First-principles data

elpasolite Rb$_{2}$NaYF$_{6}$
functional: r²SCAN
volumetric mass density: 3.83 g/cm3
decomposition energy (negative if stable): 3 meV/atom
energy of cohesion: 4.78 eV per atom

trigonal SrCa$_{2}$CdPb$_{2}$ (P$\bar{3}$m1)
functional: r²SCAN
volumetric mass density: 6.30 g/cm3
decomposition energy (negative if stable): 48 meV/atom
energy of cohesion: 2.71 eV per atom
electronic density of states at the Fermi level N(E$_{F}$): 0.46 per eV per atom

CaSc2ZrO6 (R3)
functional: r²SCAN
volumetric mass density: 4.21 g/cm3
decomposition energy (negative if stable): 40 meV/atom
energy of cohesion: 6.97 eV per atom

cubic Ni$_{8}$MnS$_{8}$ (Fm$\bar{3}$m)
functional: r²SCAN
volumetric mass density: 5.04 g/cm3
energy of cohesion: 4.28 eV per atom
electronic density of states at the Fermi level N(E$_{F}$): 0.73 per eV per atom

orthorhombic Pd$_{2}$Cu (Immm)
functional: r²SCAN
volumetric mass density: 11.00 g/cm3
decomposition energy (negative if stable): 24 meV/atom
energy of cohesion: 4.09 eV per atom
electronic density of states at the Fermi level N(E$_{F}$): 1.00 per eV per atom

NaLa3I4 (P63mc)
functional: r²SCAN+rVV10
volumetric mass density: 5.91 g/cm3
decomposition energy (negative if stable): 159 meV/atom
energy of cohesion: 3.63 eV per atom
electronic density of states at the Fermi level N(E$_{F}$): 0.51 per eV per atom

tetragonal Ba$_{2}$CuWO$_{6}$ (I4/mmm)
functional: r²SCAN
volumetric mass density: 7.61 g/cm3
energy of cohesion: 5.80 eV per atom

NbMn6Ir6 (Cmcm)
functional: r²SCAN
volumetric mass density: 14.01 g/cm3
decomposition energy (negative if stable): 60 meV/atom
energy of cohesion: 5.71 eV per atom
electronic density of states at the Fermi level N(E$_{F}$): 0.43 per eV per atom